| Compound | Space group | System | Method | Result |
|---|---|---|---|---|
| Sc3GeS2 | - | (001) thin film, approximately 11 Å thick, {110} in cubic notation, with gallium replacing the outermost scandium | r²SCAN | density of states within about 0.2 eV of the Fermi level 0.327 states/eV per atom |
| AuAg2Sn | #119 | Cd_Au, substitution level 1/8 | HSE12s | density of states within about 0.4 eV of the Fermi level 0.258 states/eV per atom |